First-principles data

We ran r²SCAN on a Nb3Ti/ZrO2 stack (remark: a learned potential made the glass; this method failed a lab check: effective work function on HfO₂) and found that its effective gate work function φm,eff is 3.73 eV.
We ran r²SCAN on Cu with Bi in solid solution (900 K) and found that its grain-boundary segregation free energy ΔG_seg is -1.00 eV, its solute segregation energy at the strongest trapping site is -1.52 eV and its excess volume per solute atom is 16.3 Å3.
When a vertical Bi2Te2Se/SnSe2 heterostructure of monolayers is calculated with r2SCAN+rVV10, the adhesion energy is 13.5 meV/Å², the interfacial distance is 3.54 Å and the interface dipole energy is -0.0822 eV.
When a film of BaSe(100) on MgGeP2(110) is calculated with r2SCAN+rVV10, the work of separation W_sep is 0.476 J/m^2, the shortest interatomic distance across the interface is 2.61 Å and the interface dipole potential is -1.36 eV.